Simulation summary

According to DD-PBE0 on HSE06 geometries, the F-Ga pair (F_i–Ga_Zr) in baddeleyite (ZrO2) (charge -1, spin 1/2, about C1 symmetry, nucleus: Zr with 8 O at 2.05 to 2.36 Å, 2.22 Å from the atom with the most spin) (remark: this charge is never the stable one) has a quadrupole coupling eQVzz/h of ⁹¹Zr of 23.7 MHz and a net spin on the atom (in its Voronoi cell) of -0.015 electrons.